According to PBEsol, AgAlSnS4 (I-4) has a mean electron mass of 0.24 electron masses.

At the r2SCAN+D3(BJ) level, AsP3O4F4 (P1) (remark: doubtful: it relaxed to a cell whose proportions differ from the given one's by over 8%) shows a mean electron mass of 1.28 electron masses.